Simulation summary

Calculations on W4S3Se2Te3 [Pm] with r2SCAN+rVV10 yield a volume of 23 Å³/atom.
With PET-OMat-S+D3(BJ) (machine-learned potential), we obtain for Bi2S3 [R-3m] (remark: without LO-TO splitting) a highest zone-center phonon of 262 cm-1.
Calculations on 1T-PtSe2 [P-3m1] (+1.5% shear strain between [1-100] and [0001]) with rev-vdW-DF2 yield a lowest optical phonon at the zone centre (negative if imaginary) of 164.1 cm⁻¹.
Calculations on AlGa7P6Sb2 [Pm] (-3% biaxial strain in the (001) plane) with PBE+D3(BJ) (remark: doubtful: so small a gap may close between the k-points) yield a theoretical band gap of 0.1 eV.
With PBE, we obtain for InAlGa2Y2N6 [P1] an electron effective mass of 0.35 m_e.
With rVV10, we obtain for PdSeS [Pca21] (+0.75% biaxial strain in the (001) plane) a longest distance from Pd to its first shell of neighbours of 2.504 Å and a strain normal to the (001) plane of -0.327 %.
Calculations on ZnMgO2 [R3m] with PBEsol yield a static dielectric constant of 8.
Calculations on B1 zinc sulphide with r2SCAN+D3(BJ) (remark: doubtful: the gap is so narrow that the bands may be crossed or inverted) yield a theoretical smallest direct gap of 2.675 eV. As measured, ZnS (zinc blende, F-43m) has a band gap of 3.7 eV.
Calculations on rock-salt ScN [Fm-3m] (-1.2% uniaxial strain along [110]) with PBEsol yield a lowest optical phonon at the zone centre (negative if imaginary) of 292.2 cm⁻¹.
Calculations on Ga2AlP3 [Cm] with PET-OMat-S+D3(BJ) (machine-learned potential) yield a formation energy of -0.5 eV/atom.
With r2SCAN, we obtain for CdZn2Mg3O6 [Pm] a theoretical band gap of 1.7 eV.
With r2SCAN+rVV10, we obtain for W2SeTe3 [P3m1] (P3m1 order with 20% unlike pairs) a theoretical band gap of 0.8 eV.